{"compound": "Q³ α-cristobalite SiO2(101) surface (4.9 SiOH nm⁻²)", "system": "band of the wag of CH2 bonded to C and N (the higher in wavenumber of 2 such; one mode per cell) at the reacting site after the step O-H* + SiMe3(NEt2) → O-SiMe2(NEt2)* + CH4, simulation cell of 1.6 nm²", "method": "DFT-PBEsol", "remark": "not checked against measurements; the product may have lower forms; rough, from few k-points", "infrared intensity (per cell, summed over both in-plane directions) [km/mol]": 29}